Calculated properties

* initially bare Ag(111), after adsorbing 10.4 F per nm², reaction HF(g) → F(surface) + 1/2 H2(g), 0.86 nm² cell: r2SCAN+rVV10 (remark: this method missed its lab check; a rebuilt layer, which a real surface needn't reach) average reaction energy from zero to this coverage 0.19 eV
* uncoated wurtzite-phase ZnO (10-10), ordered monolayer of the thiol C7H8S (R-SH → RS* + H*, R = benzyl, H* on a surface anion): optB88-vdW on rev-vdW-DF2 geometries (remark: this kind of calculation missed its lab check) packing density with the lowest energy per molecule among 2.39, 2.98 and 3.98 2.39 molecules/nm²